Q: What does r2SCAN+rVV10 give for the reaction Pt(MeCp)Me3 → Pt(MeCp)Me2* + Me* (dissociative adsorption) on clean Al(111) (surface cell area 1.10 nm²)?
A: The transition-state interatomic distance of the Pt–C bond broken in the reaction is 2.92 angstrom and the lower bound on the imaginary mode frequency at the first-order saddle point is 78 1/cm.